Calculations on the reaction Zn* + 2 Cl* + en(g) → Zn vacancy + ZnCl2(en)(g) (en = ethylenediamine) at a top Zn atom (originally bonded to 4 Cl) on ZnCl2(100) (δ polymorph) (1.82 nm² supercell) with RPBE//r²SCAN+rVV10 (remark: not checked against measurements) yield an overall reaction energy per atom removed of 0.08 eV.
Calculations on the reaction O-H* + MoO2Cl2 → O-MoO2Cl* + HCl on OH-covered m-HfO2(-111) (terminal hydroxyls: 2.3 nm⁻², bridging hydroxyls: 2.3 nm⁻²) (1.31 nm² supercell, gas pressure 10 Pa) with transition-state theory on r²SCAN+rVV10 (remark: this method missed its lab check on sticking probabilities; a lower path may exist; with estimated vibrations) yield a log10 of the net rate per site in s⁻¹, ignoring competing reactions (150 °C) of 4.3, a log10 of the net rate per site in s⁻¹, ignoring competing reactions (250 °C) of 4.2, a log10 of the net rate per site in s⁻¹, ignoring competing reactions (350 °C) of 4.2 and a log10 of the net rate per site in s⁻¹, ignoring competing reactions (450 °C) of 4.1.
With HISS, we obtain for H interstitial in an amorphous In-Ga mixed oxide (In:Ga = 1:2 by moles of metal) (180-atom supercell, sample 5) (remark: a learned potential made the glass; not checked against measurements) a transition level below conduction band (+1/-1, between each charge's most stable site, counting only the hydride at -1) of -0.31 eV and a transition level below conduction band (+1/-1, between each charge's most stable site) of -0.15 eV.
With r2SCAN, we obtain for an a-SiO2 film with W(110) top and bottom electrodes and 1.8 × 10¹⁴ extra O atoms/cm² (int. 2) (remark: one small model of the interface) an areal density of W-O bonds from electrode to oxide of 15.0 per nm², a mean length of W-O bonds from electrode to oxide of 2.16 Å, an areal density of W-Si bonds from electrode to oxide of 2.6 per nm² and a mean length of W-Si bonds from electrode to oxide of 2.59 Å.
With HSE06 ΔSCF on r²SCAN+rVV10 geometries, we obtain for a surface O atom (bonded to 2 H and Al; 0.1 Å below the adsorbate-free surface's top heavy atom) beside reacted HCl (split into Cl (on Al) and H (on O)) on amorphous Al2O3 with a surface OH density of 7.2 nm⁻² (adsorption density 0.90 nm⁻²) (remark: its lab check passed, but had no case like this; one small patch, and a learned potential made the glass; the surface is metastable, as it has a lower form; other products may be lower) a core-level O 1s binding energy (from the vacuum level of the adsorbate-free surface, calibrated to one measured line) of 540.71 eV and a core-level O 1s binding-energy shift (relative to the substrate's own line) of 4.72 eV.
Calculations on the reaction CH4* → CH3* + H* on Mo(321) with harmonic transition-state theory on r²SCAN+rVV10//rev-vdW-DF2 (remark: the same calculation in rev-vdW-DF2 missed its lab check on barriers) yield a log10 of the forward rate constant in s⁻¹ (200 °C) of 7.8, a log10 of the forward rate constant in s⁻¹ (300 °C) of 8.5, a log10 of the forward rate constant in s⁻¹ (400 °C) of 8.9, a log10 of the backward rate constant in s⁻¹ (300 °C, per site at unit coverages) of -0.5 and a log10 of the reaction probability per collision from the gas (300 °C) of -2.6.
With r²SCAN+rVV10, we obtain for the removal of one surface atom as GaCl3(g) on rearranged form of bare β-Ga2O3(010), after adsorbing 7.3 HCl per nm² (1.37 nm² cell) (remark: not checked against measurements; a rebuilt layer, which a real surface needn't reach; an upper bound) a removal energy (at the easiest site found, with any ligands taken from the surface) of 1.67 eV.
With HSE06, we obtain for V_O + 1H defect complex in low-density a-InGaZnO4, ρ = 5.24 g cm⁻³ (remark: a learned potential made the glass; not checked against measurements; leaves out levels buried in the valence band; some of its traps are shallow in r2SCAN, and may ionise in a larger cell) a standard deviation over sites of the filled Kohn-Sham defect level (charge -1) of 0.38 eV.
With r2SCAN, we obtain for an O atom (bonded to 3 In and 1 Zn; 3.99 Å from the defect) at an O vacancy (charge +2; the missing O was bonded to 2 In, 1 Ga and 1 Zn; nearest metals In at 2.1 Å, In at 2.3 Å, Ga at 2.4 Å, Zn at 2.9 Å and Ga at 3.3 Å) in amorphous indium gallium zinc oxide with an atomic ratio of In:Ga:Zn = 3:1:2 (remark: not checked against measurements; a learned potential made the glass; includes a lasting rearrangement of the glass; without the cell's charged background, about 0.2 eV higher per unit of positive charge; with the core hole its sign may differ) an initial-state O 1s binding-energy shift (relative to its element's mean in the defect-free film) of 0.48 eV and an initial-state O 1s binding-energy shift (relative to the same atom without the defect) of 0.35 eV.
Calculations on the surface reaction SiO(ads) → O(ads) + Si(ads) on W(110) with rev-vdW-DF2 (remark: not checked against measurements) yield a reaction energy (each species adsorbed separately) of -1.05 eV.
Calculations on gaseous InClI (name: chloroiodoindium) with B2GP-PLYP-D3(BJ)//ωB97X-D3(BJ) (remark: not checked against measurements) yield a vertical ionization energy of 8.51 eV, an adiabatic ionization energy of 7.70 eV and an adiabatic electron affinity of 3.30 eV.
Calculations on the aqueous cleavage of the Si-F bond of Si(OH)3-F by water (helped by NH4⁺) (explicit solvation by 3 further H2O, 1 mol dm⁻³ etchant, by an associative mechanism) with ωB97M-V/SMD//B3LYP-D4 (remark: this method missed its lab check) yield an electronic energy of the product complex relative to the separated reactants of -22.5 kJ/mol.
With r2SCAN, we obtain for B2 RhMg (remark: not checked against measurements) a share of the Fermi surface area (open sheets) of 93 % and a share of the Fermi surface area (closed hole pockets) of 7 %.
With LAK on r²SCAN geometries, we obtain for an O atom (bonded to 2 In and 1 Ga; 3.12 Å from the defect) at an O vacancy (charge 0; the missing O was bonded to 3 In and 1 Ga; nearest metals In at 1.8 Å, Ga at 1.9 Å, In at 2.6 Å, In at 3.4 Å and In at 3.6 Å) in amorphous indium gallium zinc oxide with an atomic ratio of In:Ga:Zn = 2:1:1 (remark: such values missed their lab check; a learned potential made the glass) a quadrupole coupling C_Q of ¹⁷O of 4.16 MHz.
Calculations on Re3P4 [#12] (r2SCAN-optimized geometry with lattice parameters b < c < a) with HSE06 yield a mean Fermi velocity of 5.40 ×10⁵ m/s.
With PBEsol ΔSCF on r²SCAN+rVV10 geometries, we obtain for a Ga atom (bonded to 3 C, and to O of the surface) of intact adsorbed GaMe3 on low-cristobalite SiO2 (101) facet carrying trimethylsilyloxy groups at 2.4/nm² and OH at 2.4/nm² (adsorption density 0.61 nm⁻²) (remark: not checked against measurements; one of several forms of this termination) a core-level Ga 2p3/2 binding-energy shift (relative to Ga bonded to 3 C in gaseous GaMe3) of -1.93 eV.
Calculations on the reaction NH2* + ethanedithiol → C2H5S2* + NH3 (ethanedithiol = 1,2-ethanedithiol) on amorphous Si3N4 surface with 4.3 NH2 nm⁻² and 4.3 NH nm⁻² (surface cell area 1.16 nm²) with r²SCAN+rVV10 (remark: not checked against measurements; its edge-sharing tetrahedra may be unusually reactive; one patch of a glass that a learned potential made; the gaseous product is hardly bound there; the slab has a lower form) yield a reaction energy (from the separated reactants to the adsorbed products) of 0.06 eV.
With HSE06, we obtain for hydrogen interstitial (H_i) in a-In-Ga-Zn-O with In:Ga:Zn = 1:1:4 (remark: a learned potential made the glass; probably too shallow; leaves out levels buried in the valence band) a standard deviation over sites of the filled Kohn-Sham level of H (charge -1) of 0.20 eV.
Calculations on O-precovered Rh(111) (4.0 O per nm²) with adsorbed Rh(CO)4 (supercell area of 1.01 nm²) with rev-vdW-DF2 (remark: a ligand is bound by another atom than usual; the layer rearranges into a higher form than its reference, and a lower one may exist; the search may have missed a lower arrangement of the layer) yield a net Bader charge on the adsorbate of -0.34 e, a work function change on adsorption of 0.20 eV and a highest harmonic wavenumber of the adsorbate of 2053 cm-1.
With rev-vdW-DF2//r²SCAN+rVV10, we obtain for the reaction O-H* + MoF6 → O-MoF5* + HF on Cu2O(100) with bridging OH at an areal density of 5.6/nm², standing in for copper's native oxide (surface cell area 1.43 nm²) (remark: not checked against measurements) a reaction energy (from the separated reactants to the adsorbed products) of -1.55 eV.
Calculations on a Si atom (bonded to 3 H) of intact adsorbed SiH2 on H-terminated Si(100)-(2×1) (one H per dimer atom) (adsorption density 0.85 nm⁻²) with r²SCAN ΔSCF on r²SCAN+rVV10 geometries (remark: not checked against measurements; at best metastable, as a reacted form is lower) yield a core-level Si 2p3/2 binding-energy shift (relative to Si bonded to 2 H in gaseous SiH2) of -4.08 eV, an initial-state part of the Si 2p3/2 shift (relative to Si bonded to 2 H in gaseous SiH2) of -0.87 eV and a final-state (screening) part of the Si 2p3/2 shift (relative to Si bonded to 2 H in gaseous SiH2) of -3.21 eV.
Calculations on the gas-phase reaction Al(CH3CH(CH2)CH3)2(EtCp) → Al(EtCp) + CH3CH(CH3)CH2CH2CH(CH3)CH3 with ωB97M(2)//PBE0-D3(BJ) (remark: not checked against measurements) yield a reaction enthalpy at 298 K of 24.9 kJ/mol.
Calculations on an Al atom (in C2H6Al; bonded to 2 C, and to 2 O of the surface) of reacted AlMe2Cl (split into C2H6Al (on O) and Cl (on Zn)) on hydroxyl-terminated wurtzite ZnO(0001) with bridging OH at a surface density of 5.6 nm⁻² (adsorption density 0.92 nm⁻²) with r²SCAN ΔSCF on r²SCAN+rVV10 geometries (remark: its lab check passed, but had no case like this; the slab has an unscreened polarization field; the slab's own field lowers the top's lines by roughly 0.2 eV against the substrate's; its calibration, in a metal, may not carry over; other products may be lower) yield a core-level Al 2p3/2 binding energy (from the vacuum level of the adsorbate-free surface, calibrated to one measured line) of 75.95 eV.
With ωB97X-D3(BJ), we obtain for gaseous SiF(OH)2⁻ (singlet, anion of: fluorodihydroxosilicon) a zero-point energy of 0.798 eV, a lowest harmonic wavenumber of 117 cm-1 and a highest harmonic wavenumber of 3861 cm-1.
Calculations on the gas-phase dissociative electron attachment e⁻ + Hf(MeCp)Me → HfMe⁻ + MeCp with ωB97M-V//ωB97X-D3(BJ) (remark: not checked against measurements; spin-contaminated) yield a thermochemical threshold energy at 0 K of 4.33 eV.
Calculations on tetragonal-phase (P4mm) BaTiO3(001) with SrO-terminated SrRuO3(001) top and bottom contacts shorted together (17 cation planes thick, ending in TiO2, cubic perovskite SrRuO3 strained to fit the film, abrupt single-domain model, with Al in place of all the outermost cations at its top interface, polarized toward the top interface, reached by spontaneous reversal from the opposite polarity, at the interface that the polarization points away from) with r²SCAN+rVV10 (remark: not checked against measurements) yield an areal density of contacts from the film's Ti to the electrode's Sr of 25.4 per nm², a shortest length of contacts from the film's Ti to the electrode's Sr of 3.40 Å, a mean length of contacts from the film's Ti to the electrode's Sr of 3.40 Å, an areal density of contacts from the film's Ba to the electrode's Sr of 6.4 per nm², a shortest length of contacts from the film's Ba to the electrode's Sr of 3.91 Å and a mean length of contacts from the film's Ba to the electrode's Sr of 3.91 Å.
Calculations on a titanium-on-silicon substitution in 4H-silicon carbide [#186] (4H polytype, charge -1, spin 1/2, on the quasi-cubic site of Si, about C1 symmetry, nucleus: Ti with 4 C at 2.02 to 2.12 Å, part of the defect and with the most spin) with PBEsol on HSE06 geometries (remark: not checked against measurements; not fully relaxed; sensitive to the k-mesh) yield a quadrupole coupling eQVzz/h of ⁴⁷Ti of 19.4 MHz.
Calculations on the reaction MoO2Cl2 → MoOCl2* + O* on bare NiAl(110) (0.92 nm² cell) with r²SCAN+rVV10 (remark: not checked against measurements; other bonds change too) yield a reaction energy (from the separated reactants to the adsorbed products) of -2.17 eV.
With PBE0-D3(BJ)//ωB97X-D3(BJ), we obtain for the SiH3⁺ + MoF5 + 2e⁻ fragmentation channel of gas-phase Mo(SiH3)F5 under electron impact (remark: not checked against measurements) a thermochemical threshold energy at 0 K of 9.12 eV.
Calculations on the Σ33 (225)[1-10] symmetric tilt grain boundary in rock-salt TiN with r2SCAN yield a radius of the largest interstitial hole, to the nearest nucleus of 2.01 Å.
Calculations on CH3CH(CH3)NCHCNC(CH2)CH3* ⟶ CH3CH(CH2)NCHCNC(CH2)CH3* + H* at the Ni-terminated (100) facet of δ-phase Ni2Si (lattice constants b < a < c) with optB88-vdW//rev-vdW-DF2 (remark: the same calculation in rev-vdW-DF2 missed its lab check) yield an activation barrier from the adsorbed reactant of 1.06 eV.
With optB88-vdW//rev-vdW-DF2, we obtain for the reaction TiCpCl3(g) + 12 Al(CH3)2Cl(g) → Al3Ti(s) + 6 Al(CH3)Cl2(g) + 3 AlCl(g) + 5/2 C2H2(g) + 18 CH3(g) (remark: this method missed its lab check, putting depositions too far uphill) an electronic reaction energy of 42.75 eV, a reaction free energy with each gas at 1 bar (200 °C) of 30.22 eV, a reaction free energy with each gas at 1 bar (300 °C) of 28.01 eV and a reaction free energy with each gas at 1 bar (400 °C) of 25.82 eV.